Formula & Space group & System & Theory & Result \\
\hline
(1 0 0)-oriented orthorhombic ordered Rb0.5Li0.5Br surface & Immm, orthorhombic & t_film = 8.5 Å & PBEsol+D3 & ionization energy 6.06 eV \\
tetragonal HoFe2B2 & I4/mmm, tetragonal & - & PBEsol+SOC & calculated band gap 0.00 eV \\